formula, space group, functional, result
Dy3Pt2Ga9, Immm, r²SCAN, resistivity–mean free path product along the worst axis 36.5 ×10⁻¹⁶ Ω m²
Au2PdAl, Cmcm, r²SCAN, resistivity–mean free path product along the worst axis 14.7 ×10⁻¹⁶ Ω m²
Ag5AuSn2, Pbam, r²SCAN, resistivity–mean free path product along the worst axis 11.9 ×10⁻¹⁶ Ω m²
Cr5Mn4, I4/mmm, r²SCAN, resistivity–mean free path product along the worst axis 19.9 ×10⁻¹⁶ Ω m²
MgWB4, P6/mmm, r²SCAN, resistivity–mean free path product along the worst axis 37.1 ×10⁻¹⁶ Ω m²
Ta5Au, Cmmm, r²SCAN, resistivity–mean free path product along the worst axis 10.9 ×10⁻¹⁶ Ω m²
Y4AuGe8, Pmm2, r²SCAN, resistivity–mean free path product along the worst axis 148 ×10⁻¹⁶ Ω m²
hexagonal niobium disilicide, -, r²SCAN, resistivity–mean free path product along the worst axis 20.4 ×10⁻¹⁶ Ω m²
HfCo2Cu, P4/mmm, r²SCAN, resistivity–mean free path product along the worst axis 25.5 ×10⁻¹⁶ Ω m²; spin polarisation of the current -30 %
Pd5B, P2_1/c, r²SCAN, resistivity–mean free path product along the worst axis 15.8 ×10⁻¹⁶ Ω m²
Ra2EuUO6, P2_1/c, r²SCAN, resistivity–mean free path product along the worst axis 543 ×10⁻¹⁶ Ω m²; spin polarisation of the current 100 %
YAgGa3, I4mm, r²SCAN, resistivity–mean free path product along the worst axis 73.9 ×10⁻¹⁶ Ω m²
PuCoAl, Amm2, r²SCAN, resistivity–mean free path product along the worst axis 59.2 ×10⁻¹⁶ Ω m²
Sc4Ta2In3C3, C2/c, r²SCAN, resistivity–mean free path product along the worst axis 96.1 ×10⁻¹⁶ Ω m²
Sc5Ni4Ga, P4/mmm, r²SCAN, resistivity–mean free path product along the worst axis 12.9 ×10⁻¹⁶ Ω m²
Ti2GeC, R-3m, r²SCAN, resistivity–mean free path product along the worst axis 15.3 ×10⁻¹⁶ Ω m²
YNb2Co9, R-3m, r²SCAN, resistivity–mean free path product along the worst axis 20.0 ×10⁻¹⁶ Ω m²; spin polarisation of the current 28 %
Sr2Pd6AsTe, Pmmn, r²SCAN, resistivity–mean free path product along the worst axis 39.6 ×10⁻¹⁶ Ω m²
LaMg2Pd2Ga2, R-3m, r²SCAN, resistivity–mean free path product along the worst axis 21.2 ×10⁻¹⁶ Ω m²
CaYPd5P2, P4/mmm, r²SCAN, resistivity–mean free path product along the worst axis 51.5 ×10⁻¹⁶ Ω m²
WCoIr2, Amm2, r²SCAN, resistivity–mean free path product along the worst axis 41.3 ×10⁻¹⁶ Ω m²
Sr2AgAu4Zn3, P-4m2, r²SCAN, resistivity–mean free path product along the worst axis 19.5 ×10⁻¹⁶ Ω m²
RhPd8Ag2, C2/m, r²SCAN, resistivity–mean free path product along the worst axis 13.2 ×10⁻¹⁶ Ω m²; spin polarisation of the current 59 %
Zr2AgIn, I4/mmm, r²SCAN, resistivity–mean free path product along the worst axis 25.3 ×10⁻¹⁶ Ω m²